Within GW (G0W0 from r²SCAN), AgCu2PS4 (Pmn21) is found to have a spectral weight of the quasiparticle peak at the VBM of 0.72 and a quasiparticle residue at the bottom of the conduction band of 0.78.
PZT 75/25 (Pb4Zr3TiO12) (Pm) was studied in GW (G0W0 from r²SCAN), where its spectral weight of the quasiparticle peak at the VBM equals 0.77, its quasiparticle residue at the bottom of the conduction band equals 0.82 and its calculated band gap in the presence of spin-orbit coupling equals 4.06 eV.
CuMgInTe3 (Cm) was studied in GW (G0W0 from r²SCAN), where its spectral weight of the quasiparticle peak at the VBM equals 0.72 and its quasiparticle residue at the bottom of the conduction band equals 0.78.
Within GW (G0W0 from r²SCAN), TiSn7O16 (Immm) is found to have a spectral weight of the quasiparticle peak at the VBM of 0.76, a quasiparticle residue at the bottom of the conduction band of 0.83 and a calculated band gap in the presence of spin-orbit coupling of 3.74 eV.
Cu2HgGeTeS3 (Cm) was studied in GW (G0W0 from HSE06), where its spectral weight of the quasiparticle peak at the VBM equals 0.74 and its quasiparticle residue at the bottom of the conduction band equals 0.78.
Ag2CdGeTe4 (I-4) was studied in GW (G0W0 from r²SCAN), where its spectral weight of the quasiparticle peak at the VBM equals 0.72 and its quasiparticle residue at the bottom of the conduction band equals 0.74.
Within GW (G0W0 from r²SCAN), NiSi3P4 (I-42m) is found to have a spectral weight of the quasiparticle peak at the VBM of 0.73 and a quasiparticle residue at the bottom of the conduction band of 0.77.
NiV2Te2O10 (P-1) was studied in GW (G0W0 from r²SCAN), where its spectral weight of the quasiparticle peak at the VBM equals 0.70 and its quasiparticle residue at the bottom of the conduction band equals 0.70.
orthorhombic BaCu2S2 was studied in GW (G0W0 from r²SCAN), where its spectral weight of the quasiparticle peak at the VBM equals 0.72 and its quasiparticle residue at the bottom of the conduction band equals 0.79.
half-Heusler YNiSb was studied in GW (G0W0 from r²SCAN), where its spectral weight of the quasiparticle peak at the VBM equals 0.77 and its quasiparticle residue at the bottom of the conduction band equals 0.71.
Within GW (G0W0 from HSE06), BiGeTe3 (C2/m) is found to have a spectral weight of the quasiparticle peak at the VBM of 0.76 and a quasiparticle residue at the bottom of the conduction band of 0.77.
CdZn3O4 (P3m1) was studied in GW (G0W0 from r²SCAN), where its spectral weight of the quasiparticle peak at the VBM equals 0.72 and its quasiparticle residue at the bottom of the conduction band equals 0.79.
Within GW (G0W0 from r²SCAN), CuHg2BS4 (I-4) is found to have a spectral weight of the quasiparticle peak at the VBM of 0.68 and a quasiparticle residue at the bottom of the conduction band of 0.74.
Within GW (G0W0 from r²SCAN), chalcopyrite silver indium sulfide (I-42d) is found to have a spectral weight of the quasiparticle peak at the VBM of 0.74 and a quasiparticle residue at the bottom of the conduction band of 0.78.
NaCuSe (P4/nmm) was studied in GW (G0W0 from r²SCAN), where its spectral weight of the quasiparticle peak at the VBM equals 0.70 and its quasiparticle residue at the bottom of the conduction band equals 0.77.
copper magnesium tin selenide (Cu2MgSnSe4) (P-42m) was studied in GW (G0W0 from HSE06), where its spectral weight of the quasiparticle peak at the VBM equals 0.73 and its quasiparticle residue at the bottom of the conduction band equals 0.77.
zinc oxide (ZnO) (P3m1) was studied in GW (G0W0 from r²SCAN), where its spectral weight of the quasiparticle peak at the VBM equals 0.75 and its quasiparticle residue at the bottom of the conduction band equals 0.82.
copper(I) phosphate (Cu3PO4) (P-43m) was studied in GW (G0W0 from HSE06), where its spectral weight of the quasiparticle peak at the VBM equals 0.74 and its quasiparticle residue at the bottom of the conduction band equals 0.83.
Within GW (G0W0 from HSE06), Sb4As2Se3 (C2/m) is found to have a spectral weight of the quasiparticle peak at the VBM of 0.76 and a quasiparticle residue at the bottom of the conduction band of 0.77.
Within GW (G0W0 from r²SCAN), Cu2InAlSe4 (I-4) is found to have a spectral weight of the quasiparticle peak at the VBM of 0.69 and a quasiparticle residue at the bottom of the conduction band of 0.77.